the reaction Ir(CH2CHCH2)3* → Ir(CH2CHCH2)2(CH2CCH2)* + H* on Ir(111) precovered with 7.4 O per nm², 1.61 nm² cell; harmonic transition-state theory on r2SCAN+rVV10//rev-vdW-DF2 (remark: the same calculation in rev-vdW-DF2 missed its lab check on clean surfaces' barriers; the barrier may be far too high, as the path may not begin at the reactant's lowest pose; any barrier to entering the layer is left out; may be too fast, as any rise to the separated fragments isn't counted); log10(reaction probability per collision from the gas) at 300 °C, site blocking by the layer ignored: 0.0
the reaction MoH2Cp2* → MoHCp2* + H* on Si-terminated tetragonal MoSi2(112) precovered with 3.6 N(CH3)2 per nm², 1.65 nm² cell; harmonic transition-state theory on optB88-vdW//rev-vdW-DF2 (remark: the same calculation in rev-vdW-DF2 missed its lab check on clean surfaces' barriers; any barrier to entering the layer is left out; may be too fast, as any rise to the separated fragments isn't counted); log10(reaction probability per collision from the gas) at 300 °C, site blocking by the layer ignored: -6.8
dissociation of adsorbed SiH4 into adsorbed SiH3 and H on the F-covered, Si-terminated Mo3Si(110) surface (17.7 F nm⁻²), slab cell with a surface area of 1.35 nm²; harmonic transition-state theory on RPBE//rev-vdW-DF2 (remark: the barrier may be too high, as the path starts above the reactants' lowest state; the surface itself rearranges; the layer rearranges into a higher form than its reference, and a lower one may exist); log10(reaction probability per collision from the gas) at 300 °C, site blocking by the layer ignored: -30.8
reaction Ru(EtCp)2* → Ru(cyclo[C(CHCH3)CHCHCHCH])(EtCp)* + H* on Al-terminated RuAl(100) precovered with 22.3 Ru per nm², slab cell with a surface area of 1.61 nm²; harmonic transition-state theory on optB88-vdW//rev-vdW-DF2 (remark: the same calculation in rev-vdW-DF2 missed its lab check on clean surfaces' barriers; the search may have missed a lower arrangement of the layer; may be too fast, as any rise to the separated fragments isn't counted); log10 of the reactive uptake coefficient per gas-surface collision at T = 300 °C: 0.0